Computed values

When orthorhombic Hf4CN [Cmmm, No. 65] is calculated with rSCAN (remark: doubtful: it includes the strain energy of another functional's geometry), the ΔH_f is -1.11 eV atom⁻¹. We ran PET-OMat-S (machine-learned potential) on tetragonal NbRh2Zn [I4/mmm, No. 139] and found that its ΔH_f is -0.51 eV atom⁻¹.